Pb2Lu2O7 [Fd-3m] was studied in r²SCAN, where its magnetic moment equals 0.00 μ_B/atom. Tb3Dy2Se6 [C2/m, no. 12] was studied in r2SCAN+rVV10 (remark: 4f moments left out), where its magnetic moment equals 0.00 μ_B/atom. Within r2SCAN+rVV10, TaW [Cmmm, no. 65] is found to have a magnetic moment of 0.00 μ_B/atom. Within r²SCAN, ZrGa3 [I4/mmm] is found to have a magnetic moment of 0.00 μ_B/atom. Within r²SCAN, TiAu4 [I4/m] is found to have a magnetic moment of 0.00 μ_B/atom. alpha-hafnium was studied in HSE06, where its magnetic moment equals 0.00 μ_B/atom. Within r²SCAN, CaCd4S5 [P3m1, no. 156] is found to have a magnetic moment of 0.00 μ_B/atom. Within r²SCAN, Mo9Se11 [P63/m] is found to have a magnetic moment of 0.00 μ_B/atom.